Calculated properties

DFT-r2SCAN run on MgZrPdAg (space group F4̄3m) finished: heat of formation = -0.39 eV atom⁻¹
r2SCAN+rVV10 run on Fe₂NbSe₃ (space group P2₁/m) finished: heat of formation = -0.56 eV atom⁻¹